Relaxed structures from a DFT study of interstitial Ar at the Frank partial of interstitial type in Si (Fd-3m)

They can include metastable forms and reference structures, such as a clean host or a free molecule. Learned potentials proposed many of the starting structures, and made any amorphous part.

The defect in the dipole's cell (ArSi624, charge -1, net moment 1 μB), relaxed in r2SCAN:
625
Lattice="20.0514 -20.3168 -0.0005 20.2121 20.3168 -0.0013 0 0 15.3992" pbc="T T T"
Si 25.35 -12.393 0.021
Si 18.63 -9.76 0.02
Si 14.098 -9.158 0.004
Si 20.879 -9.014 0.041
Si 14.123 -6.766 0.044
Si 25.557 6.778 0.047
Si 18.799 9.023 0.036
Si 25.584 9.17 0.004
Si 21.049 9.769 0.017
Si 14.318 10.068 0.049
Si 14.331 12.414 0.002
Si 25.363 -10.05 0.06
Si 27.649 -9.519 0.104
Si 27.646 -7.137 0.124
Si 20.901 -6.663 0.083
Si 29.915 -6.553 0.127
Si 23.178 -5.977 0.105
Si 16.355 -5.895 0.068
Si 16.371 -3.515 0.12
Si 11.798 -2.806 0.12
Si 18.645 -2.736 0.133
Si 21.027 2.749 0.133
Si 23.304 3.527 0.126
Si 16.448 3.609 0.141
Si 23.324 5.906 0.07
Si 16.492 5.985 0.098
Si 9.773 6.565 0.132
Si 18.772 6.672 0.079
Si 12.038 7.147 0.118
Si 12.035 9.527 0.1
Si 29.908 -4.156 0.183
Si 23.192 -3.598 0.162
Si 25.462 -2.884 0.208
Si 18.7 -0.365 0.196
Si 20.973 0.377 0.199
Si 14.162 2.9 0.168
Si 27.864 2.858 0.152
Si 9.756 4.169 0.176
Si 25.458 -0.456 0.315
Si 14.173 0.48 0.281
Si 11.915 -0.291 0.424
Si 27.677 0.384 0.525
Si 8.315 -1.34 1.472
Si 31.407 1.395 1.509
Si 6.029 -1.138 1.594
Si 33.695 1.175 1.612
Si 19.756 -19.146 1.745
Si 35.888 -1.944 1.744
Si 33.797 -1.082 1.706
Si 5.963 1.124 1.653
Si 3.854 1.956 1.734
Si 37.822 1.985 1.728
Si 22.108 18.347 1.729
Si 19.964 19.159 1.746
Si 17.555 -15.99 1.834
Si 6.398 -4.775 1.838
Si 8.514 -3.637 1.84
Si 33.302 4.796 1.841
Si 19.942 15.214 1.844
Si 22.139 16.004 1.83
Si 24.118 -16.061 1.867
Si 19.751 -15.201 1.852
Si 26.438 -13.251 1.945
Si 13.064 -13.197 1.869
Si 19.743 -12.87 1.897
Si 15.247 -12.224 1.889
Si 21.979 -12.144 1.919
Si 15.255 -9.867 1.927
Si 10.796 -9.57 1.892
Si 17.484 -9.016 1.948
Si 10.858 -7.195 1.887
Si 33.316 -4.72 1.863
Si 35.619 -4.241 1.853
Si 31.179 3.681 1.859
Si 6.362 4.741 1.898
Si 28.825 7.208 1.889
Si 22.198 9.028 1.945
Si 28.886 9.583 1.892
Si 24.428 9.88 1.926
Si 17.707 12.158 1.909
Si 24.442 12.238 1.885
Si 19.944 12.883 1.891
Si 26.625 13.215 1.864
Si 13.248 13.269 1.929
Si 28.735 -10.437 2.031
Si 21.998 -9.809 1.962
Si 24.275 -9.182 1.987
Si 30.997 -7.49 2.034
Si 24.295 -6.818 2.024
Si 17.502 -6.655 1.991
Si 12.969 -6.022 1.972
Si 19.762 -5.883 2.012
Si 12.965 -3.588 2.036
Si 19.913 5.894 2.008
Si 26.705 6.05 1.986
Si 13.105 6.212 2.046
Si 22.175 6.665 1.991
Si 15.385 6.834 2.018
Si 8.69 7.5 2.042
Si 15.408 9.198 1.977
Si 17.685 9.822 1.956
Si 10.951 10.448 2.028
Si 26.575 -6.198 2.05
Si 26.604 -3.789 2.096
Si 19.784 -3.52 2.06
Si 28.882 -3.134 2.142
Si 22.062 -2.789 2.088
Si 15.22 -2.729 2.052
Si 22.089 -0.413 2.144
Si 17.564 0.426 2.129
Si 24.449 2.746 2.064
Si 17.59 2.801 2.069
Si 10.791 3.161 2.136
Si 19.877 3.53 2.054
Si 26.701 3.625 2.063
Si 13.068 3.806 2.083
Si 15.3 -0.335 2.179
Si 24.343 0.351 2.21
Si 10.88 0.724 2.423
Si 28.793 -0.69 2.453
Si 8.834 -0.069 3.336
Si 30.86 0.092 3.336
Si 5.059 -1.932 3.541
Si 34.676 1.967 3.548
Si 32.534 -1.577 3.567
Si 2.909 -1.16 3.639
Si 36.823 1.177 3.645
Si 7.16 1.595 3.575
Si 20.774 -18.34 3.671
Si 36.878 -1.138 3.665
Si 2.858 1.153 3.658
Si 18.959 18.354 3.677
Si 20.832 -15.997 3.771
Si 23.048 -15.26 3.795
Si 16.464 -15.216 3.766
Si 16.419 -12.896 3.809
Si 23.073 -12.947 3.841
Si 18.633 -12.094 3.826
Si 11.941 -10.226 3.818
Si 9.709 -6.541 3.802
Si 5.195 -4.223 3.753
Si 9.735 -4.153 3.789
Si 32.242 -3.864 3.792
Si 7.444 3.882 3.819
Si 29.945 4.179 3.801
Si 34.506 4.252 3.76
Si 29.971 6.564 3.809
Si 32.101 7.729 3.796
Si 27.74 10.243 3.817
Si 21.059 12.108 3.819
Si 27.794 12.605 3.795
Si 23.274 12.913 3.805
Si 16.617 12.961 3.831
Si 23.238 15.235 3.759
Si 16.645 15.276 3.78
Si 18.865 16.012 3.764
Si 25.353 -12.389 3.87
Si 25.366 -10.046 3.909
Si 18.636 -9.754 3.869
Si 14.098 -9.156 3.855
Si 20.885 -9.008 3.89
Si 14.122 -6.764 3.894
Si 20.909 -6.658 3.932
Si 16.354 -5.894 3.919
Si 23.322 5.909 3.923
Si 16.493 5.983 3.946
Si 18.772 6.671 3.928
Si 25.552 6.786 3.905
Si 18.8 9.021 3.884
Si 25.582 9.175 3.859
Si 12.036 9.528 3.948
Si 21.05 9.767 3.866
Si 14.32 10.062 3.9
Si 14.336 12.407 3.854
Si 27.651 -9.514 3.952
Si 27.648 -7.131 3.969
Si 29.913 -6.546 3.973
Si 23.188 -5.97 3.953
Si 29.928 -4.145 4.025
Si 23.226 -3.595 3.999
Si 16.367 -3.514 3.973
Si 25.512 -2.885 4.031
Si 11.797 -2.806 3.97
Si 18.639 -2.736 3.988
Si 21.024 2.75 3.987
Si 27.882 2.827 3.986
Si 14.162 2.898 4.017
Si 23.301 3.529 3.981
Si 16.448 3.608 3.99
Si 9.756 4.168 4.026
Si 9.773 6.565 3.981
Si 12.038 7.147 3.967
Si 25.502 -0.465 4.147
Si 18.693 -0.364 4.052
Si 20.963 0.379 4.06
Si 14.172 0.479 4.131
Si 11.914 -0.291 4.274
Si 27.761 0.309 4.306
Si 8.312 -1.341 5.324
Si 31.397 1.361 5.312
Si 6.026 -1.139 5.447
Si 33.686 1.159 5.435
Si 33.748 -1.104 5.477
Si 5.96 1.123 5.505
Si 19.768 -19.145 5.592
Si 35.858 -1.943 5.576
Si 3.852 1.956 5.587
Si 37.837 1.988 5.573
Si 22.124 18.345 5.573
Si 19.986 19.161 5.584
Si 24.117 -16.061 5.717
Si 17.562 -15.987 5.682
Si 19.756 -15.199 5.701
Si 13.06 -13.195 5.718
Si 19.747 -12.867 5.747
Si 15.247 -12.224 5.738
Si 10.796 -9.568 5.743
Si 10.857 -7.194 5.738
Si 6.397 -4.775 5.689
Si 33.33 -4.727 5.716
Si 35.628 -4.243 5.703
Si 8.513 -3.638 5.691
Si 31.178 3.655 5.694
Si 6.361 4.741 5.747
Si 33.292 4.797 5.688
Si 28.82 7.217 5.741
Si 28.884 9.589 5.743
Si 24.44 12.241 5.737
Si 19.948 12.88 5.74
Si 26.625 13.215 5.716
Si 19.948 15.211 5.69
Si 22.144 16.003 5.677
Si 26.438 -13.25 5.794
Si 21.982 -12.142 5.769
Si 15.255 -9.866 5.776
Si 22.001 -9.806 5.812
Si 24.277 -9.18 5.836
Si 17.485 -9.015 5.797
Si 17.505 -6.653 5.839
Si 12.968 -6.021 5.822
Si 26.711 6.036 5.83
Si 22.174 6.667 5.844
Si 22.197 9.029 5.797
Si 15.411 9.189 5.824
Si 17.687 9.819 5.805
Si 24.427 9.884 5.78
Si 17.712 12.154 5.757
Si 13.251 13.263 5.778
Si 28.735 -10.436 5.879
Si 30.998 -7.487 5.879
Si 24.299 -6.816 5.873
Si 26.58 -6.197 5.899
Si 19.766 -5.881 5.86
Si 26.616 -3.79 5.943
Si 12.963 -3.588 5.887
Si 19.797 -3.517 5.904
Si 22.083 -2.788 5.926
Si 15.216 -2.729 5.903
Si 24.459 2.742 5.911
Si 17.588 2.803 5.921
Si 19.875 3.532 5.906
Si 26.717 3.601 5.903
Si 13.068 3.803 5.932
Si 19.912 5.895 5.86
Si 13.106 6.208 5.893
Si 15.386 6.828 5.866
Si 8.69 7.501 5.891
Si 10.951 10.449 5.875
Si 28.897 -3.143 5.993
Si 22.114 -0.412 5.987
Si 15.297 -0.335 6.031
Si 24.381 0.348 6.048
Si 17.559 0.428 5.982
Si 10.79 3.16 5.986
Si 28.808 -0.705 6.3
Si 10.88 0.723 6.273
Si 8.834 -0.069 7.187
Si 30.875 0.087 7.165
Si 5.054 -1.931 7.395
Si 32.544 -1.586 7.378
Si 7.16 1.595 7.424
Si 34.684 1.967 7.365
Si 20.769 -18.342 7.527
Si 2.901 -1.161 7.495
Si 36.899 -1.14 7.477
Si 2.854 1.153 7.512
Si 36.829 1.176 7.481
Si 18.975 18.351 7.504
Si 20.83 -15.999 7.622
Si 23.046 -15.262 7.645
Si 16.465 -15.217 7.612
Si 5.193 -4.222 7.605
Si 9.735 -4.154 7.64
Si 32.249 -3.871 7.637
Si 29.948 4.175 7.639
Si 34.508 4.25 7.595
Si 32.101 7.729 7.646
Si 27.794 12.605 7.647
Si 23.236 15.237 7.612
Si 16.659 15.271 7.625
Si 18.876 16.01 7.609
Si 16.419 -12.896 7.657
Si 23.072 -12.948 7.691
Si 25.352 -12.391 7.72
Si 18.633 -12.094 7.675
Si 11.941 -10.226 7.668
Si 18.636 -9.754 7.718
Si 14.098 -9.156 7.704
Si 20.885 -9.009 7.739
Si 14.123 -6.764 7.743
Si 9.709 -6.542 7.654
Si 7.443 3.881 7.668
Si 29.971 6.56 7.652
Si 18.799 9.023 7.736
Si 25.584 9.169 7.707
Si 21.049 9.769 7.717
Si 14.323 10.049 7.745
Si 27.74 10.242 7.671
Si 21.058 12.11 7.672
Si 14.343 12.389 7.696
Si 23.272 12.916 7.657
Si 16.622 12.957 7.678
Si 25.365 -10.048 7.758
Si 27.651 -9.518 7.801
Si 27.649 -7.136 7.818
Si 20.909 -6.658 7.78
Si 29.915 -6.556 7.821
Si 23.188 -5.972 7.801
Si 16.355 -5.894 7.768
Si 23.228 -3.596 7.845
Si 16.37 -3.514 7.819
Si 11.796 -2.806 7.821
Si 18.644 -2.736 7.831
Si 21.029 2.749 7.834
Si 27.89 2.814 7.838
Si 23.307 3.525 7.829
Si 16.446 3.61 7.842
Si 23.325 5.905 7.772
Si 16.492 5.986 7.799
Si 9.773 6.563 7.83
Si 18.771 6.672 7.78
Si 25.558 6.776 7.751
Si 12.039 7.14 7.813
Si 12.038 9.518 7.79
Si 29.936 -4.157 7.877
Si 25.514 -2.889 7.877
Si 18.701 -0.364 7.897
Si 20.976 0.377 7.902
Si 14.161 2.9 7.868
Si 9.755 4.167 7.876
Si 25.517 -0.469 8
Si 14.17 0.48 7.983
Si 11.913 -0.291 8.126
Si 27.783 0.291 8.166
Si 31.42 1.401 9.109
Si 8.312 -1.34 9.175
Si 33.849 -1.089 9.216
Si 6.026 -1.138 9.299
Si 33.705 1.171 9.256
Si 19.751 -19.147 9.445
Si 35.925 -1.955 9.399
Si 5.961 1.123 9.355
Si 3.852 1.954 9.437
Si 37.815 1.983 9.427
Si 22.105 18.348 9.428
Si 19.959 19.158 9.438
Si 17.554 -15.992 9.532
Si 6.396 -4.774 9.54
Si 33.355 -4.761 9.535
Si 35.644 -4.248 9.543
Si 8.512 -3.637 9.541
Si 31.186 3.677 9.534
Si 33.304 4.797 9.533
Si 19.944 15.215 9.545
Si 22.14 16.005 9.531
Si 24.115 -16.063 9.568
Si 19.749 -15.203 9.551
Si 26.435 -13.254 9.643
Si 13.065 -13.196 9.566
Si 19.742 -12.871 9.597
Si 15.248 -12.223 9.587
Si 21.977 -12.146 9.619
Si 15.256 -9.866 9.625
Si 10.796 -9.571 9.594
Si 17.485 -9.016 9.646
Si 10.858 -7.196 9.588
Si 6.359 4.738 9.597
Si 28.826 7.204 9.592
Si 22.198 9.028 9.646
Si 28.887 9.58 9.593
Si 24.427 9.881 9.627
Si 17.709 12.157 9.611
Si 24.44 12.24 9.586
Si 19.945 12.883 9.592
Si 13.259 13.237 9.616
Si 26.624 13.216 9.567
Si 28.733 -10.443 9.728
Si 21.997 -9.811 9.661
Si 24.273 -9.186 9.685
Si 31.006 -7.52 9.711
Si 24.294 -6.822 9.722
Si 17.504 -6.654 9.688
Si 26.574 -6.205 9.746
Si 12.969 -6.022 9.672
Si 19.765 -5.883 9.708
Si 12.965 -3.588 9.736
Si 19.913 5.895 9.709
Si 26.714 6.03 9.679
Si 13.105 6.212 9.745
Si 22.175 6.666 9.691
Si 15.385 6.833 9.72
Si 8.688 7.496 9.74
Si 15.408 9.197 9.681
Si 17.685 9.822 9.657
Si 10.954 10.427 9.717
Si 26.607 -3.798 9.79
Si 19.792 -3.519 9.75
Si 28.889 -3.165 9.842
Si 22.075 -2.791 9.768
Si 15.22 -2.729 9.752
Si 22.115 -0.415 9.834
Si 17.563 0.427 9.828
Si 24.462 2.737 9.761
Si 17.59 2.803 9.77
Si 10.79 3.161 9.836
Si 19.877 3.531 9.754
Si 26.72 3.594 9.752
Si 13.068 3.806 9.783
Si 15.3 -0.335 9.879
Si 24.384 0.341 9.895
Si 10.88 0.724 10.124
Si 28.868 -0.716 10.165
Si 30.978 0.1 10.934
Si 8.834 -0.069 11.037
Si 32.708 -1.595 11.112
Si 5.049 -1.931 11.244
Si 34.643 1.942 11.234
Si 2.896 -1.161 11.344
Si 36.865 -1.139 11.349
Si 36.801 1.174 11.339
Si 7.161 1.596 11.275
Si 20.764 -18.346 11.375
Si 32.24 -3.902 11.407
Si 2.851 1.153 11.361
Si 18.949 18.357 11.369
Si 20.825 -16.003 11.472
Si 23.041 -15.267 11.495
Si 16.455 -15.227 11.464
Si 23.065 -12.955 11.54
Si 16.413 -12.905 11.508
Si 18.627 -12.101 11.526
Si 11.943 -10.232 11.518
Si 9.709 -6.542 11.503
Si 5.193 -4.221 11.455
Si 9.736 -4.154 11.489
Si 7.444 3.882 11.519
Si 29.957 4.155 11.493
Si 34.498 4.232 11.452
Si 29.977 6.545 11.505
Si 32.103 7.721 11.496
Si 27.741 10.24 11.518
Si 21.057 12.11 11.522
Si 27.795 12.604 11.496
Si 23.272 12.915 11.506
Si 16.616 12.963 11.532
Si 23.235 15.237 11.462
Si 16.647 15.278 11.485
Si 18.866 16.014 11.465
Si 25.345 -12.402 11.569
Si 25.353 -10.061 11.608
Si 18.631 -9.76 11.568
Si 14.098 -9.158 11.554
Si 20.879 -9.015 11.589
Si 14.123 -6.766 11.593
Si 20.903 -6.664 11.629
Si 29.906 -6.63 11.648
Si 23.181 -5.979 11.65
Si 16.355 -5.895 11.618
Si 23.324 5.906 11.62
Si 16.492 5.985 11.649
Si 18.771 6.672 11.629
Si 25.557 6.778 11.597
Si 18.799 9.023 11.586
Si 25.584 9.169 11.554
Si 12.036 9.527 11.648
Si 21.049 9.769 11.567
Si 14.319 10.065 11.604
Si 14.335 12.41 11.561
Si 27.637 -9.536 11.652
Si 27.628 -7.16 11.664
Si 29.866 -4.271 11.701
Si 23.209 -3.602 11.688
Si 16.371 -3.515 11.67
Si 25.487 -2.899 11.718
Si 11.798 -2.806 11.67
Si 18.645 -2.736 11.681
Si 18.7 -0.364 11.746
Si 20.974 0.377 11.748
Si 21.029 2.749 11.683
Si 27.892 2.805 11.686
Si 14.162 2.9 11.718
Si 23.306 3.526 11.674
Si 16.447 3.61 11.691
Si 9.756 4.169 11.726
Si 9.773 6.565 11.681
Si 12.038 7.146 11.667
Si 25.523 -0.477 11.844
Si 14.172 0.48 11.831
Si 11.915 -0.291 11.974
Si 27.792 0.282 12.023
Ar 30.884 -1.945 13.025
Si 8.311 -1.341 13.023
Si 31.375 1.315 13.032
Si 6.024 -1.138 13.147
Si 33.668 1.144 13.142
Si 33.79 -1.114 13.175
Si 5.96 1.124 13.204
Si 19.75 -19.147 13.294
Si 35.89 -1.942 13.287
Si 3.851 1.955 13.286
Si 37.813 1.978 13.275
Si 22.103 18.347 13.278
Si 19.957 19.158 13.293
Si 24.115 -16.062 13.417
Si 17.551 -15.997 13.383
Si 19.746 -15.208 13.402
Si 13.059 -13.211 13.418
Si 19.736 -12.878 13.447
Si 15.243 -12.231 13.438
Si 10.797 -9.571 13.441
Si 10.858 -7.196 13.437
Si 6.397 -4.774 13.389
Si 33.306 -4.693 13.399
Si 35.615 -4.238 13.401
Si 8.513 -3.637 13.39
Si 31.179 3.621 13.391
Si 6.36 4.74 13.447
Si 33.289 4.776 13.388
Si 28.827 7.205 13.438
Si 28.887 9.58 13.441
Si 24.441 12.239 13.435
Si 19.944 12.884 13.442
Si 26.625 13.215 13.415
Si 19.942 15.216 13.396
Si 22.139 16.005 13.381
Si 26.436 -13.251 13.494
Si 21.97 -12.156 13.469
Si 15.253 -9.872 13.476
Si 21.984 -9.824 13.512
Si 24.256 -9.207 13.536
Si 17.483 -9.018 13.497
Si 17.503 -6.656 13.539
Si 12.969 -6.022 13.521
Si 26.712 6.036 13.525
Si 22.175 6.666 13.54
Si 22.198 9.028 13.495
Si 15.408 9.197 13.53
Si 17.684 9.823 13.507
Si 24.428 9.881 13.475
Si 17.707 12.159 13.461
Si 13.243 13.289 13.478
Si 28.734 -10.438 13.581
Si 30.997 -7.496 13.582
Si 24.266 -6.852 13.573
Si 26.541 -6.253 13.6
Si 19.764 -5.884 13.559
Si 12.966 -3.588 13.585
Si 19.794 -3.519 13.602
Si 22.078 -2.79 13.623
Si 15.22 -2.729 13.601
Si 24.458 2.743 13.607
Si 17.59 2.802 13.619
Si 19.877 3.531 13.603
Si 26.715 3.604 13.593
Si 13.068 3.806 13.633
Si 19.913 5.894 13.558
Si 13.105 6.212 13.596
Si 15.385 6.833 13.569
Si 8.689 7.5 13.591
Si 10.952 10.444 13.579
Si 26.453 -3.862 13.665
Si 28.68 -3.264 13.748
Si 22.112 -0.413 13.679
Si 15.3 -0.335 13.729
Si 24.377 0.349 13.733
Si 17.563 0.426 13.677
Si 10.791 3.161 13.685
Si 10.882 0.724 13.972
Si 28.659 -0.695 14.139
Si 8.836 -0.069 14.884
Si 30.828 0.123 14.978
Si 5.05 -1.931 15.093
Si 7.162 1.596 15.123
Si 34.656 1.937 15.087
Si 20.765 -18.343 15.223
Si 32.616 -1.512 15.189
Si 2.896 -1.161 15.193
Si 36.873 -1.137 15.214
Si 2.852 1.153 15.21
Si 36.813 1.175 15.193
Si 18.954 18.355 15.226
Si 20.828 -16.001 15.322
Si 23.045 -15.263 15.345
Si 16.454 -15.228 15.315
Si 5.193 -4.221 15.304
Si 9.736 -4.154 15.338
Si 32.237 -3.816 15.348
Si 29.957 4.162 15.344
Si 34.498 4.228 15.302
Si 32.102 7.723 15.346
Si 27.795 12.603 15.344
Si 23.236 15.237 15.311
Si 16.64 15.279 15.33
Si 18.862 16.012 15.314
Si 16.413 -12.905 15.358
Si 23.07 -12.95 15.391
Si 18.627 -12.101 15.376
Si 11.942 -10.23 15.367
Si 9.71 -6.542 15.352
Si 7.445 3.882 15.368
Si 29.975 6.551 15.353
Si 27.741 10.24 15.366
Si 21.057 12.11 15.371
Si 23.272 12.914 15.355
Si 16.613 12.965 15.381
